Simulation summary

monoclinic LaTi<sub>3</sub>O<sub>7</sub> (P2<sub>1</sub>/m, no. 11); r²SCAN+U; mass-specific isochoric heat capacity at 298 K: 0.533 J/(g K)
Pb2OF2 (P42/nmc); r2SCAN; mass-specific isochoric heat capacity at 298 K: 0.245 J/(g K)
hexagonal arsenic pentafluoride (P6<sub>3</sub>/mmc, no. 194); r²SCAN+rVV10; mass-specific isochoric heat capacity at 298 K: 0.669 J/(g K)
half-Heusler NbRuSb (F-43m); r2SCAN; mass-specific isochoric heat capacity at 298 K: 0.221 J/(g K)